First-principles data

HSE06 hybrid DFT predicts that near-interface oxygen vacancy in a-La2O3/a-SiO2 (a-La2O3 side, 4.9 Å from interface 2, site with 4 La nearest neighbors) (remark: one site in one model; the glass itself may hold the carrier; this method missed its lab check) has a transition level above valence band of amorphous La2O3 (+1/0) of 4.22 eV, a transition level below conduction band of amorphous La2O3 (+1/0) of 0.50 eV, a transition level above valence band of amorphous SiO2 (+1/0) of 6.30 eV and a transition level below conduction band of amorphous SiO2 (+1/0) of 1.17 eV.